{"formula": "cerium disilicide", "sg": "I41/amd", "xc": "r²SCAN", "smallest principal plasma frequency [eV]": 4.31, "intraband plasma frequency maximised over crystal directions [eV]": 4.57, "rms electron velocity at the Fermi level [10⁵ m/s]": 4.71, "ρ0λ [10⁻¹⁶ Ω m²]": 13.2, "best-axis ρλ product [10⁻¹⁶ Ω m²]": 12.4, "product of bulk resistivity and mean free path along the least favourable axis [10⁻¹⁶ Ω m²]": 13.7}
{"formula": "Sc2FeRh5B2", "sg": "P4/mbm", "xc": "r²SCAN", "smallest principal plasma frequency [eV]": 1.80, "intraband plasma frequency maximised over crystal directions [eV]": 3.62, "rms electron velocity at the Fermi level [10⁵ m/s]": 3.40, "ρ0λ [10⁻¹⁶ Ω m²]": 30.2, "best-axis ρλ product [10⁻¹⁶ Ω m²]": 16.0, "product of bulk resistivity and mean free path along the least favourable axis [10⁻¹⁶ Ω m²]": 54.1}